Calculated properties

- FeCo2Pt5Ni2 [P2/m]: PET-OMat-S (machine-learned potential) heat of formation -0.1 eV per atom
- rock-salt MgSe [Fm-3m], Sn substituting for Se, 1 in 27: AM05 (remark: doubtful: it includes the strain energy of another functional's geometry) energy of substitution 4.6 eV
- Ba₂F₅ [Ibam]: PET-MAD-S 1.6 (machine-learned potential) incompressibility 56 GPa
- PuNi₅ [P6/mmm]: SOGGA DOS within ~0.4 eV of EF 1.908 states/eV per atom, spin polarization near the Fermi level 71.12 %, maximum spin magnetic moment on a single atom 4.772 μB
- Fr₂RbNbTe₄ [I-42m], (100) face, 13.8 Å film: r2SCAN (remark: doubtful: the cells may differ in a second way, such as a distortion that only some of them made, so their differences needn't come from the stated change) electron affinity (EA) 3.6 eV
- CuTa₂O₆ (copper(II) tantalate) [P-1]: rMS-RPBEl (remark: not the ground state) magnetic moment per atom 0.1 μ_B/atom
- Ru₃Ir₂Co [P-3m1]: PBEsol+DMFT largest persistent d-electron local moment in the paramagnet 0.623 μB, max. d-shell μ_inst 1.623 μB, quasiparticle mass enhancement factor m*/mb 1.439
- BaAg2VSe4 [I222]: mBEEF (remark: doubtful: it includes the strain energy of another functional's geometry) heat of formation -0.9 eV per atom